Computed values

Ga$_4$Co$_5$Mg (P4/mmm) | HSE06 hybrid DFT (remark: doubtful: it includes the strain energy of another functional's geometry) | formation energy per atom: -0.01 eV/atom
V$_2$AgLi$_3$K$_2$O$_8$ (P$\bar{4}$) | r2SCAN meta-GGA | formation energy per atom: -2.29 eV/atom
ordered Ir$_3$Sn$_{0.75}$Ge$_{0.25}$ (P$\bar{4}$2m) | r²SCAN-L (remark: doubtful: it includes the strain energy of another functional's geometry) | formation energy per atom: 0.04 eV/atom
BiAlO$_3$ (C2/m) | WC (remark: doubtful: it includes the strain energy of another functional's geometry) | formation energy per atom: -2.13 eV/atom
NiV2F12 (P-1) | rVV10 | formation energy per atom: -2.64 eV/atom
ReW$_3$MoS$_9$Te (Cm) | rVV10 | formation energy per atom: -0.70 eV/atom
TaNb2Al9 (C2/m) | DFT (PBEsol) | formation energy per atom: -0.40 eV/atom
CrInSe3 (Cmc21) | rev-vdW-DF2 | formation energy per atom: -0.44 eV/atom
In5P4Sb (Cm) | SevenNet-0 (machine-learned potential) | formation energy per atom: -0.17 eV/atom
PdMg$_3$ (P6$_3$/mmc) | r2SCAN meta-GGA | formation energy per atom: -0.39 eV/atom
BaCoS2O8 (C2/m) | WC (remark: doubtful: it includes the strain energy of another functional's geometry) | formation energy per atom: -1.71 eV/atom
Pt$_7$Hf (I4/mmm) | HSE06 hybrid DFT (remark: doubtful: it includes the strain energy of another functional's geometry) | formation energy per atom: -0.66 eV/atom